First-principles data

Calculations on Al2Ga3P4Sb (R3m) with GFN1-xTB (tight binding) yield a VRH shear modulus G of 26.42 GPa, a Young's modulus (Voigt–Reuss–Hill average) of 70.00 GPa, a C11 of 103.9 GPa, a C12 of 58.09 GPa, a C13 of 36.49 GPa and a C33 of 129.8 GPa.
With SevenNet-0 (machine-learned potential), we obtain for SnHfO3 (R3m) a VRH shear modulus G of 43.21 GPa, a Young's modulus (Voigt–Reuss–Hill average) of 113.8 GPa, a highest Gamma-point phonon wavenumber of the calculated cell of 742.5 cm^-1, a Poisson's ratio (Voigt–Reuss–Hill average) of 0.317, an aggregate compressional wave velocity VP of 4.538 km s⁻¹ and a polycrystalline transverse sound velocity of 2.349 km s⁻¹.
With r²SCAN, we obtain for CsCl-type CsI (Pm-3m) a VRH shear modulus G of 7.47 GPa, a Young's modulus (Voigt–Reuss–Hill average) of 18.62 GPa, a C11 of 24.20 GPa, a C12 of 6.21 GPa and a C44 of 6.60 GPa. In the lab, it shows a shear modulus of 7.3 GPa (CsCl type), a Young's modulus of 18 GPa, a C11 of 24.46 GPa (CsCl type, single crystal, 298 K, adiabatic), a C12 of 6.6 GPa (293 K) and a C44 of 6.29 GPa (CsCl type, single crystal, 298 K, adiabatic).
With MACE-MPA-0+D3(BJ) (machine-learned potential), we obtain for magnesium indium tin arsenide (MgIn2SnAs4) (I-42m) a VRH shear modulus G of 18.25 GPa, a Young's modulus (Voigt–Reuss–Hill average) of 49.59 GPa, a C11 of 73.04 GPa, a C12 of 52.95 GPa, a C13 of 51.63 GPa and a C33 of 68.94 GPa.
Calculations on the Ca-Au-In compound Ca2AuIn3 (Cm) with PET-OMat-S (machine-learned potential) yield a VRH shear modulus G of 19.24 GPa, a Young's modulus (Voigt–Reuss–Hill average) of 50.63 GPa, a Poisson's ratio (Voigt–Reuss–Hill average) of 0.315, an aggregate compressional wave velocity VP of 3.297 km s⁻¹, a polycrystalline transverse sound velocity of 1.712 km s⁻¹ and a Debye temperature from elastic constants of 192.1 K.
With rigid-ion Morse (force field), we obtain for titanium tin oxide (Ti2SnO6) (P-31m) a VRH shear modulus G of 121.2 GPa, a Young's modulus (Voigt–Reuss–Hill average) of 305.2 GPa, a C11 of 391.6 GPa, a C12 of 143.2 GPa, a C13 of 133.3 GPa and a C33 of 310.4 GPa.
Calculations on As8Ge7Se8Sn (P2) with rVV10 yield a VRH shear modulus G of 13.80 GPa, a Young's modulus (Voigt–Reuss–Hill average) of 35.50 GPa, a highest Gamma-point phonon wavenumber of the calculated cell of 290.3 cm^-1, a mixing energy relative to GeAsSe and SnAsSe in the Pnna structure of 3.049 meV per atom and a Poisson's ratio (Voigt–Reuss–Hill average) of 0.286.
With PET-OMAD-S (machine-learned potential), we obtain for CaMg3Si2 (Pn-3m) a VRH shear modulus G of 31.87 GPa, a Young's modulus (Voigt–Reuss–Hill average) of 77.69 GPa, a highest Gamma-point phonon wavenumber of the calculated cell of 329.4 cm^-1, a mixing energy relative to Mg2Si and Ca2Si in the Fm-3m structure of 51.34 meV per atom, a Poisson's ratio (Voigt–Reuss–Hill average) of 0.219 and an aggregate compressional wave velocity VP of 6.656 km s⁻¹.